DFT results

The (11-20) surface of NbGaC2 [P-3m1] (3.5 Å film) was studied in DFT-PBE, where its ionization potential (IP) equals 4.62 eV. the ordered ZnS0.6Se0.4 (11-20) surface [R3m] (7.7 Å thick) was studied in DFT-PBEsol, where its ionization potential (IP) equals 6.00 eV. Within PBE+D3(BJ), a (11-20)-oriented slab of ordered Ga0.5Al0.5P0.5Sb0.5 (film thickness ~8 Å, plane indexed on the ordered lattice) is found to have an ionization potential (IP) of 5.06 eV. the Mo1 Na1 O1 S1 (11-20) surface [R3m] (6.1 Å thick) was studied in DFT-PBEsol, where its ionization potential (IP) equals 3.12 eV.